Crystal, Symmetry, System, Theory, Result
NNi8, "Fm-3m, no. 225", +1% [001] uniaxial strain, PBEsol+DMFT, largest local d moment surviving at long times in the paramagnet 0.564 Bohr magnetons; highest instantaneous on-site magnetic moment of the d electrons 1.060 Bohr magnetons; quasiparticle mass enhancement 1/Z 2.418
Mn3Cu, Pmmn, on the lattice of Ni3Cu, PBEsol+DMFT, largest local d moment surviving at long times in the paramagnet 1.060 Bohr magnetons; highest instantaneous on-site magnetic moment of the d electrons 2.322 Bohr magnetons; quasiparticle mass enhancement 1/Z 2.170
InMnPd6, "Cmmm, no. 65", -, PBEsol+DMFT, largest local d moment surviving at long times in the paramagnet 4.149 Bohr magnetons; highest instantaneous on-site magnetic moment of the d electrons 4.224 Bohr magnetons
Ti2TaVN2, P4mm, -0.5% biaxial strain in the (100) plane, PBEsol+DMFT, largest local d moment surviving at long times in the paramagnet 0.222 Bohr magnetons; highest instantaneous on-site magnetic moment of the d electrons 1.827 Bohr magnetons; quasiparticle mass enhancement 1/Z 1.211